[BLYP+U+SOC] As2 Co1 La1 Ni1, (100)-oriented slab, about 8 Å thick, with Ce for the outermost La: calculated band gap = 0.0 eV
[HSE06] In2 N1 Zr4 (space group I4_1/amd, No. 141): calculated band gap = 0.0 eV
[LDA] As2 Cd1 Cs2 Zn1 (space group P-4m2, No. 115): calculated band gap = 0.0 eV
[r2SCAN] Ag2 Au1 Ga4 Sr1 (space group I4/mmm, No. 139): calculated band gap = 0.0 eV
[HSE06] Ga1 La1 Rh1, (10-10)-oriented slab, about 12 Å thick (on the ordered crystal's own axes), with Zr for the outermost La: calculated band gap = 0.0 eV
[HSE06] Hf3 Lu4 O12 (010) surface (space group P-1, No. 2), 12.1 Å film: calculated band gap = 5.3 eV
[HSE06] Mn2Sn3O8 (space group C2/m), (100) surface, 10.0 Å film: calculated band gap = 2.4 eV
[HSE06] Ag1 Al3 Ge2 Sc3 (10-10) surface (space group P-62m, No. 189), 17.5 Å film: calculated band gap = 0.0 eV